Computed values

We ran LC-ωPBE-D3(BJ)/SMD//B3LYP-D4 on the aqueous cleavage of the Hf-O bond of Hf(OH)3-OTi(OH)3 (a cluster model of doped or mixed HfO2) by HF with H3O⁺ (3 additional explicit water molecules, 1 M preassociated etchant, incoming ligand binds to the metal first) (remark: this method missed its lab check; the change with temperature is unreliable; rough, as its top isn't a saddle; the metal has fewer neighbors than in many solids, so may react far more easily than its film; the metal may hold too few waters; ωB97M-V's barriers on metals are below measured ones; forms with a further bridge, which can be much lower, were left out) and found that its log10 of the Eyring rate per bond in s⁻¹ (80 °C, 1 mol/L of preassociated etchant) is 2.7.
When the aqueous cleavage of the Ge-H bond of GeH(GeH3)(OH)-H (a cluster model of germanium) by OH⁻ (3 further explicit waters, etchant at 1 mol/L, associative path) is calculated with ωB97M-V/C-PCM//B3LYP-D4 (remark: this method missed its lab check; the change with temperature is unreliable; ωB97M-V's barriers for Ge and SiGe are far above those from measured etch rates), the log10 of the Eyring rate per bond in s⁻¹ (80 °C, 1 mol/L of etchant) is -3.6.
When the aqueous cleavage of the Si-O bond of Si(OH)F2-OSiH3 (a cluster model of SiO2) by water (helped by NH4⁺) (3 further explicit waters, etchant at 1 mol/L, associative path) is calculated with ωB97M-V/C-PCM//B3LYP-D4 (remark: this method missed its lab check; the change with temperature is unreliable), the log10 of the Eyring rate per bond in s⁻¹ (80 °C, 1 mol/L of etchant) is 2.6.
When aqueous Mo-O scission with OH⁻ as the etching species (MoO2(OH)-OMoO2OH cluster for MoO3) (extra explicit H2O: 3, etchant: 1 mol/L, reaction type: hydrolysis) is calculated with PBE0-D3(BJ)/SMD//B3LYP-D4 (remark: this method missed its lab check; the change with temperature is unreliable; the metal has fewer neighbors than in many solids, so may react far more easily than its film; the metal may hold too few waters; ωB97M-V's barriers on metals are below measured ones; forms with a further bridge, which can be much lower, were left out), the log10 of the Eyring rate per bond in s⁻¹ (80 °C, 1 mol/L of etchant) is 7.7.
We ran LC-ωPBE-D3(BJ)/SMD//B3LYP-D4 on the aqueous cleavage of the Si-N bond of Si(NH2)3-NHSiF3 (a cluster model of silicon nitride) by HF with H3O⁺ (3 further explicit waters, etchant at 1 mol/L, its parts already together, associative path) (remark: this method missed its lab check; the change with temperature is unreliable; probably overstates the barrier, as another protonated group would leave first; ωB97M-V's Si-N barriers are far below those from measured etch rates) and found that its log10 of the Eyring rate per bond in s⁻¹ (80 °C, 1 mol/L of preassociated etchant) is 0.0.
We ran r²SCAN-D4/SMD//B3LYP-D4 on the aqueous cleavage of the Ge-S bond of Ge(OH)3-SGeH3 (a cluster model of sulfur-passivated germanium) by HCl (extra explicit H2O: 3, etchant: 1 mol/L, preassociated, mechanism: associative) (remark: this method missed its lab check; the change with temperature is unreliable) and found that its log10 of the Eyring rate per bond in s⁻¹ (80 °C, 1 mol/L of preassociated etchant) is 0.9.
When the aqueous cleavage of the Ga-O bond of Ga(OH)2(H2O)-OSi(OH)3 (a cluster model of a silicate of Ga) by HCl (3 further explicit waters, etchant at 1 mol/L, its parts already together, a path on which the metal first binds the new group) is calculated with r²SCAN-D4/SMD//B3LYP-D4 (remark: this method missed its lab check; the change with temperature is unreliable; the metal has fewer neighbors than in many solids, so may react far more easily than its film; the metal may hold too few waters; ωB97M-V's barriers on metals are below measured ones; forms with a further bridge, which can be much lower, were left out), the log10 of the Eyring rate per bond in s⁻¹ (80 °C, 1 mol/L of preassociated etchant) is 8.4.
When the aqueous cleavage of the Si-O bond of SiF3-OAs(OH)2 (a cluster model of arsenic-doped oxide) by HF with H3O⁺ (extra explicit H2O: 3, etchant: 1 mol/L, preassociated, mechanism: associative) is calculated with PBE0-D3(BJ)/SMD//B3LYP-D4 (remark: this method missed its lab check; the change with temperature is unreliable), the log10 of the Eyring rate per bond in s⁻¹ (80 °C, 1 mol/L of preassociated etchant) is 6.2.